Pb₅SSe₄ (C2/m)
functional: r2SCAN meta-GGA
calculated minimum direct energy gap: 0.677 eV

MgSbTe2I (C2/m)
functional: DSH
calculated minimum direct energy gap: 1.929 eV

barium molybdate (BaMoO₄) (I4₁/amd)
functional: HSE06 hybrid DFT
calculated minimum direct energy gap: 5.569 eV
VRH shear modulus G: 15.07 GPa
Young's modulus (Voigt–Reuss–Hill average): 41.31 GPa
elastic tensor component C11: 95.31 GPa
elastic tensor component C12: 15.71 GPa
elastic tensor component C13: 34.33 GPa
measured: BaMoO4 (scheelite, I41/a): optical gap 4.5 eV (powder, ball-milled 5 h at 500 rpm, crystallite size 24 nm, UV-Vis absorption)

K2NiF4-type Ca2GeO4 (I4/mmm)
functional: PBEsol+D3
calculated minimum direct energy gap: 3.642 eV

Ba3ZnSe4 (R-3c), -0.8% uniaxial strain along [0001]
functional: evGW@r2SCAN
calculated minimum direct energy gap: 3.222 eV
median optical excitation energy: 7.027 eV

indium selenide bromide (InSeBr) (P2₁/m)
functional: LDA (VWN)
calculated minimum direct energy gap: 1.265 eV

Al8AsP3Sb4 (C2)
functional: r2SCAN meta-GGA
calculated minimum direct energy gap: 1.493 eV

KAgO₂ (C2/m)
functional: rSCAN
calculated minimum direct energy gap: 1.611 eV

CB₄Cl₆O (R3m), P = 1.5 GPa
functional: BEEF-vdW
calculated minimum direct energy gap: 4.179 eV

CdGaSbS (R3m), under biaxial strain of -1.5% in the (112̄0) plane
functional: OFR2
calculated minimum direct energy gap: 0.281 eV

Sb₄N₆O (Pnnm)
functional: HSE06 hybrid DFT
calculated minimum direct energy gap: 2.477 eV
VRH shear modulus G: 24.78 GPa
Young's modulus (Voigt–Reuss–Hill average): 66.46 GPa
Poisson's ratio (Hill): 0.341
isotropic aggregate V_P: 4.972 km/s
transverse acoustic velocity v_T in polycrystalline form: 2.441 km/s

lead selenide (PbSe) (I4/mmm)
functional: HSE12
calculated minimum direct energy gap: 1.897 eV
median optical excitation energy: 3.674 eV
measured: PbSe (rocksalt, Fm-3m): smallest direct gap 0.29 eV (300 K, direct)